| Formula | Symmetry | System | Theory | Remark | Lattice contribution to the thermal conductivity parallel to a at 300 K [W/(m K)] | Lattice contribution to the thermal conductivity along [010] at 300 K [W/(m K)] | κ_lat normal to the ab plane at 300 K [W/(m K)] |
|---|---|---|---|---|---|---|---|
| beta-Ga2O3 | C2/m | Hf on Ga's site, octahedral Ga site, charge +1, no free-carrier scattering, 1e20 defects/cm³, axes b < c < a | r²SCAN + T-matrix and Boltzmann transport | this method missed its lab check on dopants that give free carriers; the defect's scattering is probably a little low | 11.4 | 18.3 | 14.4 |